formula, space group, theory, conduction-band effective mass [m_e]
trigonal ordered In0.5Al0.5N, P3m1, GLLB-SC, 0.19